Crystal	Space group	System	Method	Remark	Result
HCOOH* + Br* → HCOO* + HBr* step on the (110) surface of Mo	-	-	harmonic transition-state theory on optB88-vdW//rev-vdW-DF2	the same calculation in rev-vdW-DF2 missed its lab check on barriers	log10 of the forward rate constant in s⁻¹ (200 °C, per site at unit coverages) -1.3; log10 of the forward rate constant in s⁻¹ (300 °C, per site at unit coverages) 1.2; log10 of the forward rate constant in s⁻¹ (400 °C, per site at unit coverages) 3.0; log10 of the backward rate constant in s⁻¹ (300 °C, per site at unit coverages) 12.2
gas-phase oxidative addition Ru(acac)2(CO) + SiH4 → RuH(SiH3)(acac)2(CO)	-	acac: acetylacetonate	ωB97X-D3(BJ)	a species has a lower, rearranged form	Hirshfeld charge on the Ru in the product 0.41 e
molybdenum–indium neutral-atom pair in isolation	-	lowest electronic state obtained, classical binary collision, repulsive part of the potential only, indium on molybdenum at rest, incident energy in the lab frame	scalar-relativistic r²SCAN	not checked against measurements	nuclear stopping cross section (at 220 eV) 574 eV Å²; nuclear stopping cross section (at 659 eV) 1070 eV Å²; nuclear stopping cross section (at 2197 eV) 2010 eV Å²; nuclear stopping cross section (at 6590 eV) 3290 eV Å²
AlN	P6$_3$mc	wurtzite-type, compressed along [2$\bar{1}$$\bar{1}$0] with transverse and shear stresses relaxed to zero	RPBE	-	true compressive stress (at 0.8% compressive strain) 2.55 GPa; true compressive stress (at 2% compressive strain) 6.56 GPa; true compressive stress (at 4% compressive strain) 13.8 GPa; true compressive stress (at 6% compressive strain) 21.9 GPa; true compressive stress (at 8% compressive strain) 30.9 GPa; true compressive stress (at 10% compressive strain) 40.9 GPa
gas-phase abstraction Ni(acac)2 + OH → Ni(CH3C(O)CHC(CH2)O)(acac) + H2O	-	acac: acetylacetonate	PBE0-D3(BJ)//ωB97X-D3(BJ)	the same calculation in ωB97M-V missed its lab check on activation energies; a ground state's spin is unsure	activation enthalpy at 298 K (from separated reactants, quartet path) -7.0 kJ/mol
α-quartz SiO$_2$	P3$_2$21	N interstitial, charge +1, atom: N with 1 O at 1.22 Å and 2 Si at 1.86 to 1.88 Å, part of the defect	r2SCAN	-	Bader charge of N (ground state) -0.52 e
amorphous phase of In-Ga-Zn-O with 2:1:1 cation stoichiometry	-	O atom (bonded to 3 In and 1 Ga at 1.87 to 2.53 Å), sample 2, generated by quenching, no defect introduced	r2SCAN	such values missed their lab check; a learned potential made the glass	quadrupole coupling C_Q of ¹⁷O 2.51 MHz; field-gradient asymmetry η 0.84
thermal ALD of Co on Co(0001) from Co(CO)3(NO), then HCOOH	-	doses: 10 Pa for 2 s then 100 Pa for 10 s, with 5 s purges	a mean-field microkinetic model on optB88-vdW//rev-vdW-DF2 (worse than guessing on published processes)	this model missed its lab check; the model has no sink for the precursor's carbon, so any that stays limits growth; unlimited, CVD-like growth from an endless supply of gas, with solid CoN (which is unstable to its elements at 300 °C, and so stands for an impure film) favoured	net Co growth per cycle (200 °C) 0.46 atoms/nm²; net Co growth per cycle (300 °C) 54 atoms/nm²
monoclinic ZrO$_2$	P2$_1$/c	S on the O site, O site in a shell of 3 Zr, mean radius 2.09 Å, charge states +3 and +2 with net moments of 1 μB and 0 μB respectively, the +2 state being metastable	DD-r²SCAN	it has rearranged away from the named sites; one charge is never the lowest (negative U); such values missed their lab check	emission width at 0 K (electron capture at charge +3) 0.56 eV
amorphous InGaZnO$_4$ generated with a cooling rate of 3 K/ps	-	O atom (bonded to 3 In and 1 Ga; 2.38 Å from the defect) at interstitial H (charge +1; as a hydroxyl; nearest metals Zn at 2.4 Å, In at 2.6 Å, In at 2.7 Å, In at 2.8 Å and In at 2.8 Å)	r2SCAN	such values missed their lab check; a learned potential made the glass	quadrupole coupling C_Q of ¹⁷O -3.59 MHz; field-gradient asymmetry η 0.06
pre-reaction complex of the gas-phase insertion NbBr$_5$ + SiF$_2$ → Nb(SiBrF$_2$)Br$_4$	-	spin singlet	ωB97X-D3(BJ)	-	Nb-Br distance (bond that the reaction breaks) 2.61 Å; Nb-Br Mayer bond order (bond that the reaction breaks) 0.79; Nb-Si distance (bond that the reaction forms) 3.42 Å; Nb-Si Mayer bond order (bond that the reaction forms) 0.06; Si-Br distance (bond that the reaction forms) 2.65 Å; Si-Br Mayer bond order (bond that the reaction forms) 0.46
SiClN(C(CH$_3$)(NCH$_3$))(CH$_3$)* → Me-amd* + SiCl* on the Ru/Si-terminated (110) surface of CsCl-type RuSi	-	Me-amd: N,N'-dimethylacetamidinate	r²SCAN+rVV10//rev-vdW-DF2	not checked against measurements	reaction energy (each species adsorbed separately) 0.21 eV
gas-phase reaction GeH3(NCO) → GeH2 + HNCO	-	-	ωB97M(2)//PBE0-D3(BJ)	not checked against measurements	reaction enthalpy at 298 K 190.8 kJ/mol
fluorite-type ScH2	Fm-3m	-	RPBE + Boltzmann transport with electron-phonon scattering	the same calculation in r2SCAN missed its lab check	phonon-limited resistivity at 295 K 13.4 μΩ cm; electron mean free path at 295 K, as ρλ over the phonon-limited resistivity 9.65 nm
the aqueous cleavage of the Si-N bond of Si(NH2)2F-NHSiH3 (a cluster model of silicon nitride) by H2SO4	-	3 further explicit waters, etchant at 1 mol/L, its parts already together, a second alternative to the lowest path found, associative path	ωB97M-V/C-PCM//B3LYP-D4	this method missed its lab check; the vibrations don't confirm a saddle; ωB97M-V's Si-N barriers are far below those from measured etch rates	Gibbs energy barrier at 25 °C (largest rise from the reactants or any minimum reached first) 47.3 kJ/mol
silicon–niobium neutral-atom pair in isolation	-	lowest-energy electronic solution found, vs. two non-interacting atoms	scalar-relativistic LDA	not checked against measurements	interaction energy (1.8 Å apart) -1.310 eV; interaction energy (2 Å apart) -3.339 eV
β-Si$_3$N$_4$(0001) terminated with 6.0 NH$_2$ and 6.0 NH groups per nm²	-	reaction N-SiH(NMe2)2* + N2H4 → N-SiH(NMe2)(NHNH2)* + HNMe2 (co-reactant's ligand exchange; following N-H* + SiH(NMe2)3 → N-SiH(NMe2)2* + HNMe2; the grafted Si is bonded to one NH of the surface), 1.50 nm² surface cell	rev-vdW-DF2//r²SCAN+rVV10	r2SCAN+rVV10 missed its lab check on barriers; a higher saddle may lie on the way	activation barrier (from the adsorbed state) 1.52 eV; transition-state energy (relative to the separated reactants) 1.06 eV; reverse barrier (from the adsorbed products) 1.25 eV; overall barrier (largest rise from any state to a later one, desorption included) 1.52 eV
Zr	P6$_3$/mmc	γ-line for a rigid shift of 1/3[2$\bar{1}$$\bar{1}$0] on the (0001) plane	LDA on r²SCAN geometries	not checked against measurements	unstable stacking fault energy (relaxed only along the normal) 426 mJ/m²
reaction Ru(EtCp)(dmpd)(g) + 38 O3(g) → Ru(s) + 14 CO2(g) + 38 O2(g) + 10 H2O(g)	-	dmpd: 2,4-dimethylpentadienyl	ωB97M(2) with measured sublimation enthalpies	the same calculation in ωB97M-V missed its lab check	reaction enthalpy at 298 K -151.98 eV
gas-phase reaction Co(EtCp)2 + HF → Co(EtCp)F + EtCpH	-	-	r²SCAN-D4//PBE0-D3(BJ)	not checked against measurements; the saddle lies below the separated products; a ground state's spin is unsure; the products need a change of spin; the barrier from the reactants' complex may be much higher	activation enthalpy at 298 K (one step, from separated reactants) 64.3 kJ/mol
nitrogen–iodine neutral-atom pair in isolation	-	lowest-energy electronic solution found, vs. two non-interacting atoms	scalar-relativistic LDA	not checked against measurements	interaction energy (1.8 Å apart) -3.067 eV; interaction energy (2 Å apart) -3.247 eV
SiHCl$_3$(a) → SiCl$_3$(a) + H(a) on Si-terminated C54-TiSi$_2$(111) with 8.8 atoms/nm² of predeposited Si	-	surface cell area 1.36 nm²	rev-vdW-DF2	this method missed its lab check on clean surfaces' barriers	activation barrier from the adsorbed reactant 0.89 eV; reverse activation barrier from the separately adsorbed products 1.48 eV; energy of the transition state relative to the gas-phase reactant 0.51 eV
2H-WSe$_2$	-	Au interstitial	r²SCAN+rVV10 with HSE06 band edges	a lower state may be missing; a charge may not be stable; such peaks were too low in GaN	emission peak if radiative (hole capture at charge 0) 0.92 eV
RhGa$_3$	P4$_2$/mnm	r²SCAN geometry	r2SCAN	-	ballistic conductance per area (across the (001) plane) 0.160 ×10¹⁵ S/m²; ballistic conductance per area (across the (100) plane) 0.105 ×10¹⁵ S/m²; ballistic conductance per area (across the (110) plane) 0.105 ×10¹⁵ S/m²; ballistic conductance per area (across the (101) plane) 0.135 ×10¹⁵ S/m²; ballistic conductance per area (across the (111) plane) 0.128 ×10¹⁵ S/m²